Calculated properties

ZnAg2Mg (Fm-3m)
functional: DFT (r2SCAN)
net magnetic moment: 0.00 μB/atom